First-principles data

compound  symmetry  case  method  result
In2Ga2SSe3  Pm  -2.4% biaxial strain in the (001) plane  HSE06+D3  maximum first-shell bond length around sulfur 2.533 Å
Al3As4In  Fmmm, orthorhombic  -  DFT (PBEsol)  computed bandgap 0.00 eV